With WC, we obtain for Hf₃NbFe₄ (P4/mmm) a net magnetization of 0.13 μ_B/atom.
With r²SCAN, we obtain for Y₃C (R3̄m) a lattice parameter a of 3.600 Å, a lattice parameter c of 27.55 Å, a density of 4.490 g/cm³ and an avg. NN distance rNN of 2.759 Å.
With GGA-PBEsol, we obtain for Co4PtRh3 (R3m) a DOS within ~0.2 eV of EF of 1.253 states/eV per atom, a near-EF spin polarization of -17.87 % and a maximum local spin moment of 1.810 μB.
With PBEsol+SOC, we obtain for Hf₂Rh₆C (Fm3̄m) a DOS within ~0.2 eV of EF of 0.647 states/eV per atom.
With PET-OMat-S (machine-learned potential), we obtain for Ca₂MnO₃ (Immm) (ε_[010] = +2.4%, uniaxial) an energy difference ΔE with respect to the unstrained lattice of 3.433 meV/atom and a σ_uniaxial (tensile > 0) of 3.384 GPa.
With rVV10, we obtain for MgCu5Sn (P4/mmm) a DOS within ~0.2 eV of EF of 0.336 states/eV per atom.
With rev-vdW-DF2, we obtain for PbS₂ (P6₃mc) a volume per atom of 23.7 A^3/atom.
Calculations on La₂NOCl (P3m1) with r²SCAN yield a volume per atom of 21.0 A^3/atom.
Calculations on Cs2Rb2TeSe (Aem2) with MACE-MPA-0+D3(BJ) (machine-learned potential) yield a speed of sound (shear waves, polycrystal) of 1.350 km/s and a Debye temperature derived from elastic moduli of 123.0 K.
With MACE-MPA-0 (machine-learned potential), we obtain for Sn2Si5C (I-4) (+1.2% biaxial strain in the (001) plane) an energy difference ΔE with respect to the unstrained lattice of 1.067 meV/atom and an average in-plane stress (tensile positive) of 0.693 GPa.
Calculations on CrRu2Ni9 (P4/mmm) with r²SCAN yield an incompressibility of 203 GPa.
With GLLB-SC, we obtain for Sr₂AsF (R3̄m) (remark: doubtful) a directionally averaged hole effective mass (harmonic mean) of 0.860 mₑ.
Calculations on SrSbS₄ (P1̄) with DFT-LDA yield an electron effective mass of 0.45 mₑ.
With GGA-PBEsol, we obtain for Sr₃Ta₂TiO₉ (P3̄m1) a DOS within ~0.4 eV of EF of 0.219 states/eV per atom, a VRH shear modulus G of 96.59 GPa, a Hill-averaged Young's modulus of 247.3 GPa, an elastic stiffness constant C11 of 308.7 GPa, an elastic stiffness constant C12 of 115.7 GPa and an elastic stiffness constant C13 of 137.9 GPa.
Calculations on MgIrRhAl (F-43m) (+2% biaxial strain in the (001) plane) with DFT-LDA yield a volume per atom of 13.9 A^3/atom.
Calculations on La2S2Se (R-3m) with LDA (VWN) yield a directionally averaged hole effective mass (harmonic mean) of 0.963 mₑ.
Calculations on Li₂MnCl₄ (I4̄) (moments aligned ↑↑↓) with HSE yield a maximum local spin moment of 4.510 μB and a ΔE vs. the calculation with initially parallel spins of -0.457 meV per Mn atom.
Calculations on Mn₃Pt (P4̄m2) with BEEF-vdW (remark: doubtful: it includes the strain energy of another functional's geometry) yield a formation energy of -0.17 eV per atom.
Calculations on Mn7Al2 (P-3m1) with PET-OMat-S (machine-learned potential) yield an incompressibility of 123 GPa.
With GGA-PBEsol, we obtain for BaSr2S3 (C2/c) a volume per atom of 28.4 A^3/atom.
Calculations on Zr₂MoCoIr₂Si₃ (Amm2) with MACE-MPA-0 (machine-learned potential) yield a VRH shear modulus G of 96.97 GPa, a Hill-averaged Young's modulus of 252.4 GPa, a νH of 0.302, a longitudinal sound speed in the polycrystalline material of 5.859 km/s, a speed of sound (shear waves, polycrystal) of 3.123 km/s and a Debye temperature derived from elastic moduli of 421.6 K.
With SevenNet-0 (machine-learned potential), we obtain for BaBF₅ (Pmn2₁) an incompressibility of 43 GPa.
With r²SCAN, we obtain for Pb₃MgSe₄ (R3̄m) (ε_[11̄00] = -0.75%, uniaxial) a directionally averaged hole effective mass (harmonic mean) of 0.176 mₑ, an energy difference ΔE with respect to the unstrained lattice of 0.293 meV/atom and a σ_uniaxial (tensile > 0) of -0.439 GPa.
With HSE, we obtain for LaVO₃ (Imma) (lattice parameters set to LaCrO₃ values) a net magnetization of 0.00 μ_B/atom.